Calculations on a F_{i}-N_{O} pair in alpha-quartz SiO2 [P3_221] (net spin 1 μB at charge -1 and 0 μB at charge -2) with DD-r2SCAN (remark: it has rearranged away from the named sites; the pair isn't bound at some charges; one vibration describes it poorly; such barriers missed their lab check, and real ones can be far lower) yield a classical capture barrier from the configuration-coordinate curves (electron capture at charge -1) of 0.87 eV and a Marcus capture barrier (electron capture at charge -1) of 0.40 eV.
With HSE06, we obtain for a Zn_{Ga}-Ga_{Zn} pair in InGaZnO4 [P2/m] (with its cations ordered, net spin 1 μB at charge +1 and 0 μB at charge 0, in a metastable form at charge +1) (remark: such barriers missed their lab check, and real ones can be far lower) a classical capture barrier from the configuration-coordinate curves (electron capture at charge +1) of 0.58 eV.
With HSE06, we obtain for the N_{i} defect in BN [F-43m] (net spin 1 μB at charge 0 and 0 μB at charge -1) (remark: the carrier changes its orbital on the way; such barriers missed their lab check, and real ones can be far lower) a classical capture barrier from the configuration-coordinate curves (electron capture at charge 0) of 1.08 eV, a Marcus capture barrier (electron capture at charge 0) of 1.11 eV and a Marcus capture barrier (hole capture at charge -1) of 2.48 eV.
With DD-r2SCAN, we obtain for a H_{i}-Al_{Si} pair in beta-Si3N4 (net spin 0 μB at charge 0 and 1 μB at charge -1, in a metastable form at charge 0) (remark: a lower electronic state was found; one charge is never the lowest (negative U); one vibration describes it poorly; such barriers missed their lab check, and real ones can be far lower) a classical capture barrier from the configuration-coordinate curves (hole capture at charge -1) of 0.02 eV.
With r2SCAN, we obtain for the Au_{Si} defect in zinc-blende SiC (net spin 3 μB at charge 0 and 2 μB at charge -1) (remark: the spin is unsure; from an extrapolated curve; such barriers missed their lab check, and real ones can be far lower) a classical capture barrier from the configuration-coordinate curves (electron capture at charge 0) of 0.03 eV and a classical capture barrier from the configuration-coordinate curves (hole capture at charge -1) of 1.40 eV.
With DD-r2SCAN, we obtain for the Mg_{Ti} defect in rutile (TiO2) (net spin 1 μB at charge -1 and 0 μB at charge -2) (remark: one charge is never the lowest (negative U); depends on the cell's size; such barriers missed their lab check, and real ones can be far lower) a classical capture barrier from the configuration-coordinate curves (electron capture at charge -1) of 0.58 eV.
Calculations on a V_{O}-F_{O} pair in alpha-Al2O3 [R-3c] (net spin 1 μB at charge 0 and 0 μB at charge -1) with DD-r2SCAN (remark: such barriers missed their lab check, and real ones can be far lower) yield a classical capture barrier from the configuration-coordinate curves (electron capture at charge 0) of 0.03 eV and a Marcus capture barrier (electron capture at charge 0) of 0.03 eV.
Calculations on the Ti_{Hf} defect in HfZrO4 [Pc] (net spin 1 μB at charge +1 and 0 μB at charge 0) with HSE06 (remark: the same atoms are lower as another defect; such barriers missed their lab check, and real ones can be far lower) yield a classical capture barrier from the configuration-coordinate curves (electron capture at charge +1) of 1.78 eV.
With DD-r2SCAN, we obtain for the Rh_{In} defect in bixbyite In2O3 [Ia-3] (on the In site with 6 O neighbours at a mean 2.18 Å, net spin 1 μB at charge +1 and 0 μB at charge 0) (remark: such barriers missed their lab check, and real ones can be far lower) a classical capture barrier from the configuration-coordinate curves (electron capture at charge +1) of 0.31 eV and a Marcus capture barrier (electron capture at charge +1) of 0.33 eV.
Calculations on Al on Ga's site next to a vacancy of Ga in wurtzite GaN [P63mc] (net spin 2 μB at charge +1 and 3 μB at charge 0, in a metastable form at charge +1) with DD-r2SCAN (remark: may be a broken-symmetry spin state; the spin is unsure; the carrier changes its orbital on the way; such barriers missed their lab check, and real ones can be far lower) yield a classical capture barrier from the configuration-coordinate curves (hole capture at charge 0) of 0.07 eV and a Marcus capture barrier (hole capture at charge 0) of 0.13 eV.
With HSE06, we obtain for the Tc_{Al} defect in w-AlN (net spin 2 μB at charge +2 and 1 μB at charge +1) (remark: such barriers missed their lab check, and real ones can be far lower) a classical capture barrier from the configuration-coordinate curves (hole capture at charge +1) of 0.54 eV and a Marcus capture barrier (hole capture at charge +1) of 0.48 eV.
With HISS, we obtain for a Se_{Si}-S_{Si} pair in diamond cubic Si (net spin 1 μB at charge +1 and 0 μB at charge 0) (remark: depends on the cell's size; from an extrapolated curve; such barriers missed their lab check, and real ones can be far lower) a classical capture barrier from the configuration-coordinate curves (electron capture at charge +1) of 0.28 eV.
Calculations on As on Zr's site in monoclinic ZrO2 [P21/c] (net spin 1 μB at charge 0 and 0 μB at charge -1) with DD-r2SCAN (remark: one charge is never the lowest (negative U); such barriers missed their lab check, and real ones can be far lower) yield a classical capture barrier from the configuration-coordinate curves (electron capture at charge 0) of 1.01 eV and a Marcus capture barrier (electron capture at charge 0) of 1.38 eV.
Calculations on Rh on Ga's site in beta-Ga2O3 [C2/m] (on the Ga site with 6 O neighbours at a mean 2.00 Å, net spin 1 μB at charge +1 and 0 μB at charge 0) with r2SCAN (remark: the host also self-traps holes; from an extrapolated curve; such barriers missed their lab check, and real ones can be far lower) yield a classical capture barrier from the configuration-coordinate curves (hole capture at charge 0) of 0.04 eV.
With HISS, we obtain for the Ni_{Sn} defect in rutile SnO2 (net spin 3 μB at charge -1 and 2 μB at charge -2) (remark: the spin is unsure; such barriers missed their lab check, and real ones can be far lower) a classical capture barrier from the configuration-coordinate curves (electron capture at charge -1) of 0.32 eV, a Marcus capture barrier (electron capture at charge -1) of 0.31 eV, a classical capture barrier from the configuration-coordinate curves (hole capture at charge -2) of 0.63 eV and a Marcus capture barrier (hole capture at charge -2) of 0.60 eV.
With DD-r2SCAN, we obtain for the Pt_{Ge} defect in rutile GeO2 (net spin 1 μB at charge +1 and 0 μB at charge 0) (remark: from an extrapolated curve; such barriers missed their lab check, and real ones can be far lower) a classical capture barrier from the configuration-coordinate curves (hole capture at charge 0) of 0.02 eV.